Computed values

hydroxylated α-cristobalite SiO2(101) with 4.9 single silanols per nm², reaction La-O-H* + Hf(NMe2)4 → La-O-Hf(NMe2)3* + HNMe2 (next cycle's ligand exchange; following O-H* + LaCp3 → O-La(C5H5)2* + CpH and then O-La(C5H5)2* + H2O → O-La(C5H5)(OH)* + CpH and then O-La(C5H5)(OH)* + H2O → O-La(OH)2* + CpH; the grafted La is bonded to two O and two OH of the surface), 1.63 nm² supercell; transition-state theory on ωB97M-V//r2SCAN+rVV10 (remark: r2SCAN+rVV10 missed its lab check on barriers; a barrierless path may exist; a lower path may exist; other bonds change too); log10 of the rate coefficient in s⁻¹ for crossing the barrier out of the adsorbed state at 100 °C: 2.0; log10 of the rate coefficient in s⁻¹ for crossing the barrier out of the adsorbed state at 200 °C: 4.3; log10 of the rate coefficient in s⁻¹ for crossing the barrier out of the adsorbed state at 300 °C: 5.7; log10 of the rate coefficient in s⁻¹ for crossing the barrier out of the adsorbed state at 400 °C: 6.7
H-covered Si(001)-2×1 with rebonded SB steps, reaction H* + H* → H2(g) (recombinative desorption) at two neighbouring rebonded atoms at a step's foot (Si-H and Si-H), 4.73 nm² supercell; transition-state theory on HSE06-D3(BJ)//r2SCAN+rVV10 (remark: r2SCAN+rVV10 missed its lab check on barriers); base-10 logarithm of the barrier-crossing rate constant in s⁻¹ at 400 °C: -2.9; base-10 logarithm of the barrier-crossing rate constant in s⁻¹ at 600 °C: 1.0; base-10 logarithm of the barrier-crossing rate constant in s⁻¹ at 800 °C: 3.5; base-10 logarithm of the barrier-crossing rate constant in s⁻¹ at 1000 °C: 5.2
clean Si(001)-(2×1) apart from the reaction site, reaction BH2* → BH* + H* (decomposition of an adsorbed fragment; the group's H moves to a surface Si atom that is three or more bonds from its site, and its B atom bonds to a surface Si atom that is two bonds from its site) at the two atoms of one dimer (Si-BH2 and Ge-H), 2.36 nm² supercell; transition-state theory on rev-vdW-DF2//r2SCAN+rVV10 (remark: r2SCAN+rVV10 missed its lab check on barriers; the starting surface may have a lower form); base-10 logarithm of the barrier-crossing rate constant in s⁻¹ at 400 °C: 5.0; base-10 logarithm of the barrier-crossing rate constant in s⁻¹ at 600 °C: 6.6; base-10 logarithm of the barrier-crossing rate constant in s⁻¹ at 800 °C: 7.7; base-10 logarithm of the barrier-crossing rate constant in s⁻¹ at 1000 °C: 8.4